PET-OMat-S (machine-learned potential) predicts that Na3Au (space group Fm-3m, No. 225) (remark: doubtful: the cell and its end members may not have kept one structure) has a ΔH_mix from the Im-3m end members Au and Na of -187.2 meV/atom.